Simulation summary

| crystal | space group | method | result |
|---|---|---|---|
| Nb₆Ni₁₆Si₇ G phase | - | DFT (r2SCAN) | formation energy -0.62 eV/atom |
| Co₆Al₁₉ | C2/m | DFT (r2SCAN) | density 4.06 g/cm³; energy above competing phases 9 meV/atom; cohesive energy 4.21 eV/atom; states at Fermi level 0.27 per eV per atom |
| Bi₃SbO₇ | P1̄ | DFT (r2SCAN) | density-of-states mass of the electrons 1.40 mₑ; density-of-states mass of the holes 5.54 mₑ; electrons' least distance to the next band, among the states near their edge 0.37 eV; electron mass in the lightest direction 0.56 mₑ; electron mass in the heaviest direction 1.61 mₑ; distance from the electrons' edge to the other spin's 0.00 eV |
| Nd₂ThSi₄ (001) surface | Immm | RPA, on RPBE's structures | adsorption energy of CO in the RPA -0.51 eV |